Computed values

Task: estimate the r2SCAN result for Cu(O) Σ11 (113)/[1-10] symmetric tilt grain boundary, fcc Cu host with O at the boundary (areal solute density 1/0.85 nm⁻²) (remark: this method missed its lab check).
Answer: segregation energy from an interstitial site in bulk Cu (negative if bound) (most stable site) -0.69 eV